compound  space group  system  functional  average volume per atom [Å³/atom]
CsAg2F3  Immm, no. 71  -  PBEsol  19
Ti2V3Cu  R-3m  -  MACE-MPA-0 (machine-learned potential)  15
In7Pb2  P-31m, no. 162  -  PET-OMAD-S (machine-learned potential)  27
HfPdZnSi2  I-4m2  -  r2SCAN  15
B3PAsSb  P3m1, no. 156  under biaxial strain of -2.25% in the (0001) plane  HSE06  14
Ba2Nb2O7  C2/m, no. 12  uniaxially strained by -3% along [010]  LDA  19
AgInSn  P42/mmc, no. 131  -  r2SCAN  25
LaCuGa2  R-3m, no. 166  -  PBEsol  20
In3AlO6  R-3  -  TM  12
MgScTi  I4mm, no. 107  -  PBEsol  21
Ti2Pd2GeSi  R3m  -  HSE06  17
Ac2Lu2TeS5  Amm2, no. 38  -  r2SCAN+D3(BJ)-ATM  26
CaGeTe2  R-3m, no. 166  at 4 GPa  PBEsol  27
Zr6CuIn  Pm-3, no. 200  -  vdW-DF-cx  21
TiNb2Al9  Fmmm, no. 69  -  PET-MAD-S 1.6 (machine-learned potential)  16
HgPSeS2  C2/m, no. 12  -  PET-OMAD-S+D3(BJ) (machine-learned potential)  22